Calculated properties

BaSn4Sb2 in R-3m, neutral Sn vacancy (10-fold site), 28-atom cell; DFT-PBEsol (remark: doubtful); N(E) within ~0.4 eV of E_F 0.457 states/eV per atom
DyPd2In in Fm-3m; PBEsol+U (remark: doubtful: the run may have ended in a false, metastable or unconverged electronic or spin state); N(E) within ~0.4 eV of E_F 1.344 states/eV per atom; spin polarisation near the Fermi level -60.70 %; maximum local spin moment 4.381 Bohr magnetons
Pt2ZnGa2 in P-3m1; WC; N(E) within ~0.4 eV of E_F 0.304 states/eV per atom
Ba5TaN4F2 in Amm2; DFT-HSE06; N(E) within ~0.4 eV of E_F 0.167 states/eV per atom
Sc3Pt2Au in P4/mmm, Pd-for-Pt substitution, 1/8 substitution; DFT-HSE06; N(E) within ~0.4 eV of E_F 0.454 states/eV per atom
ordered Si0.5Ge0.125Sn0.375 in P3m1, neutral Si vacancy (site 3 of 4), 32 atoms per supercell; revTPSS; N(E) within ~0.4 eV of E_F 0.143 states/eV per atom
Ru2BiO6 in P-31m; DFT (LDA); N(E) within ~0.4 eV of E_F 0.773 states/eV per atom
Zr3SSe3Te2 in P3m1, Nb-for-Zr substitution (site 3 of 3), 1/12 substitution; rVV10; N(E) within ~0.4 eV of E_F 0.356 states/eV per atom
Zr5In3 in P63/mcm; DFT-PBEsol; N(E) within ~0.4 eV of E_F 0.998 states/eV per atom
Sc3Hf2Sb3 in P63/mcm, In substituting for Sb, 1 in 12; DFT-r2SCAN; N(E) within ~0.4 eV of E_F 0.634 states/eV per atom
Cd4Au4In3Sn in P-43m; DFT-PBEsol; N(E) within ~0.4 eV of E_F 0.340 states/eV per atom
Nb3Ru4Al in P4/mmm, neutral Al-on-Nb antisite (14-fold site), 32-atom cell; vdW-DF3-opt2; N(E) within ~0.4 eV of E_F 0.753 states/eV per atom